Computed values

Calculations on Bi1 Mg8 Sn4 (space group Pm-3m) with DFT-r2SCAN yield an interband ε_2 at 0.5 eV of 43, an interband ε_2 at 0.75 eV of 25, an interband ε_2 at 1 eV of 11, an interband ε_2 at 1.25 eV of 8.8, an interband ε_2 at 1.5 eV of 7.9 and an interband ε_2 at 2 eV of 21.
With r2SCAN+U, we obtain for alpha-BaV2(P2O7)2 a Curie–Weiss θ of 1.2 K.